Simulation summary

Crystal	Symmetry	Functional	Result
monoclinic Cu₅Si₂S₇	Cc	r2SCAN meta-GGA	elastic stiffness constant C44 30.3 GPa; elastic stiffness constant C55 49.8 GPa; elastic stiffness constant C66 31.1 GPa; elastic stiffness constant C15 12.0 GPa; elastic stiffness constant C25 -6.0 GPa; elastic stiffness constant C35 8.7 GPa
hexagonal PbSe	P6₃/mmc	r²SCAN+rVV10 shifted to the HSE06 gap	computed blueshift of the absorption onset from the bandgap 0.02 eV; direct absorption edge (α = 10 μm⁻¹) 2.10 eV; ideal PCE at 0.5 μm absorber thickness (direct transitions only) 29.4 %
hexagonal BaNiAl₉	P6₃/mmc	r2SCAN meta-GGA	Drude plasma energy ħΩ_p 4.35 eV; rms band velocity at the Fermi level 6.45 ×10⁵ m/s; electrical resistivity times electron MFP 17.8 ×10⁻¹⁶ Ω m²; lowest Drude plasma frequency 4.24 eV; max. plasma freq. 4.55 eV; ρλ product along the best axis 16.7 ×10⁻¹⁶ Ω m²
RbCoF4	P-1	HSE06 hybrid DFT	magnitude of the largest Co magnetic moment within atomic spheres 3.11 Bohr magnetons; magnitude of the largest F magnetic moment within atomic spheres 0.20 Bohr magnetons
monoclinic SrPb₅S₆	C2/m	r²SCAN+rVV10	conduction-band effective mass at 15° from [10−1] 0.21 m_0; electron effective mass along b 0.25 m_0; conduction-band effective mass at 15° from [101] 0.35 m_0
hexagonal YPt₂B	P6₂22	r2SCAN meta-GGA	Drude plasma energy ħΩ_p 1.62 eV; rms band velocity at the Fermi level 2.73 ×10⁵ m/s; electrical resistivity times electron MFP 63.3 ×10⁻¹⁶ Ω m²; lowest Drude plasma frequency 1.26 eV; max. plasma freq. 2.16 eV; ρλ product along the best axis 44.2 ×10⁻¹⁶ Ω m²
tetragonal La₂Cu₃AgGe₄	P-4m2	r2SCAN meta-GGA	NN Cu–Ge separation 2.42 Å; NN Ag–Ge separation 2.58 Å; NN La–Ge separation 3.27 Å
monoclinic Ba₃SbP	P2₁/c	r²SCAN+rVV10	c-axis hole effective mass 1.2 m_0; hole mass along the b-axis 1.5 m_0; m_h* (⊥ bc plane) 13 m_0